| compound | symmetry | case | theory | result |
|---|---|---|---|---|
| cubic CaSiO<sub>3</sub> perovskite | Pm-3m | (211)-oriented surface | r2SCAN meta-GGA | surface energy σ 0.95 J m-2 |
| Ta<sub>6</sub>V<sub>3</sub>Ni<sub>3</sub>C<sub>2</sub> (tantalum vanadium nickel carbide) | Imm2 | - | r2SCAN meta-GGA | incompressibility 247 GPa |
| Ge1 O4 Zr1 | I4<sub>1</sub>/a | - | PBE0 | calculated minimum direct energy gap 6.74 eV; mass per unit volume 6.07 g/cm³ |
| Ag2CdSiTeSe3 | Cm | Ti on Si's site | the study of a defect (r2SCAN+rVV10, against HSE06's band edges) | mid-gap defect formation energy in the most favourable chemical-potential limit 0.71 eV |